LuCoH3 (lutetium cobalt hydride) (#63); r²SCAN; electron density of states mass: 1.0 m_e; effective density of conduction states at 300 K: 2.6e+19 per cm³; distance to the next conduction band of its spin: 0.00 eV; hole mass: 1.9 m_e; hole density of states mass: 3.2 m_e; effective density of valence states at 300 K: 1.4e+20 per cm³
C7H9NO2S (#1); r2SCAN+rVV10; electron density of states mass: 5.5 m_e; effective density of conduction states at 300 K: 3.2e+20 per cm³; distance to the next conduction band: 0.06 eV; hole mass: 6.4 m_e; hole density of states mass: 8.7 m_e; effective density of valence states at 300 K: 6.4e+20 per cm³
LuSrIO6 (#163); r²SCAN; electron density of states mass: 0.66 m_e; effective density of conduction states at 300 K: 1.4e+19 per cm³; distance to the next conduction band: 0.37 eV; hole mass: 5.0 m_e; hole density of states mass: 7.9 m_e; effective density of valence states at 300 K: 5.6e+20 per cm³
LaGeF7 (#14); r²SCAN; electron density of states mass: 35 m_e; effective density of conduction states at 300 K: 5.2e+21 per cm³; distance to the next conduction band: 0.00 eV; hole mass: 16 m_e; hole density of states mass: 15 m_e; effective density of valence states at 300 K: 1.5e+21 per cm³
Rb2LiVCl6 (rubidium lithium vanadium chloride) (#12); r2SCAN+U+rVV10; electron density of states mass: 18 m_e; effective density of conduction states at 300 K: 2e+21 per cm³; distance to the next conduction band of its spin: 1.17 eV; hole mass: 22 m_e; hole density of states mass: 13 m_e; effective density of valence states at 300 K: 1.1e+21 per cm³
La3MnAlS7 (P63); r²SCAN; electron density of states mass: 9.2 m_e; effective density of conduction states at 300 K: 7e+20 per cm³; distance to the next conduction band of its spin: 0.00 eV; hole mass: 5.2 m_e; hole density of states mass: 7.4 m_e; effective density of valence states at 300 K: 5e+20 per cm³
Ga2SrTe2Se2 (#66); r2SCAN+rVV10; electron density of states mass: 0.34 m_e; effective density of conduction states at 300 K: 4.9e+18 per cm³; distance to the next conduction band: 1.28 eV; hole mass: 0.68 m_e; hole density of states mass: 1.3 m_e; effective density of valence states at 300 K: 3.6e+19 per cm³
BiCuO2 (C2/m); r²SCAN; electron density of states mass: 0.40 m_e; effective density of conduction states at 300 K: 6.4e+18 per cm³; distance to the next conduction band: 1.23 eV; hole mass: 3.0 m_e; hole density of states mass: 8.6 m_e; effective density of valence states at 300 K: 6.4e+20 per cm³